Calculated properties

formula & functional & log₁₀ of contact resistivity ρ_c in Ω-cm² \\
\hline
As-for-Si substitution at plane 2, site 1 (4-fold coordinated by Si) in a-Ti0.50Si0.50-on-Si contact sample 17 & a tunnelling model on r2SCAN (VASP, relaxed) & -9.30 \\
B for Ge in the film (site 3, with 5 Ti and 2 Ge as neighbours) at a contact of amorphous Ti0.50(Si,Ge)0.50 on Si0.5Ge0.5, sample 3 & a tunnelling model on HSE06 with spin–orbit coupling & -8.74 \\
In substituting for Si in atomic layer 1 of the interface between amorphous Ti0.50Si0.50 and Si (site 2, coordinated by 5 Ti and 2 Si, sample 9) & a tunnelling model on r2SCAN (VASP, relaxed) & -8.77 \\
Ga for Si in plane 3 (site 1, with 4 Si as neighbours) at a contact of amorphous Ti0.50Si0.50 on Si, wide sample 6 & a tunnelling model on HSE06 with spin–orbit coupling & -8.96 \\
S substituting for Si in atomic layer 1 of the interface between amorphous Ti0.50Si0.50 and Si (site 3, coordinated by 4 Ti and 3 Si, sample 26) & a tunnelling model on r2SCAN (VASP, relaxed) & -9.29 \\
S for Si in plane 1 (site 1, with 2 Ti, 2 Ge and 1 Si as neighbours) at a contact of amorphous Ti0.50(Si,Ge)0.50 on Si0.5Ge0.5, sample 10 & a tunnelling model on r2SCAN (VASP, relaxed, force limit: 0.01) & -9.20 \\
substitutional Sb on Si site 1 (2 Mo and 2 Si neighbors) in the film of the amorphous Mo0.33Si0.67/Si contact (sample 3) & a tunnelling model on HSE06 with spin–orbit coupling & -8.60 \\
Se_Si at the a-Ti0.50(Si,Ge)0.50/Si0.5Ge0.5 contact (sample 13, plane 3, site 2, neighbours: 1 Ge, 3 Si) & a tunnelling model on HSE06 (our DFT code, unrelaxed) & -9.36 \\
Sb substituting for Ge in plane 3 (site 3, 2 Ge and 2 Si neighbors) at the a-Ti0.50(Si,Ge)0.50/Si0.5Ge0.5 interface, sample 9 & a tunnelling model on r2SCAN (VASP, relaxed, spin orbit: False) & -9.42 \\
P for Si in plane 1 (site 3, with 4 Ti and 2 Si as neighbours) at a contact of amorphous Ti0.50Si0.50 on Si, sample 7 & a tunnelling model on HSE06 with spin–orbit coupling & -9.07 \\
substitutional Sb on Si site 1 (1 Ni and 3 Si neighbors) in the film of the amorphous Ni0.50Si0.50/Si contact (sample 3) & a tunnelling model on r2SCAN (VASP, relaxed) & -9.00 \\
Ga for Ge in the film (site 13, with 8 Ti and 1 Si as neighbours) at a contact of amorphous Ti0.50(Si,Ge)0.50 on Si0.5Ge0.5, sample 3 & a tunnelling model on HSE06 (VASP, unrelaxed) & -8.75 \\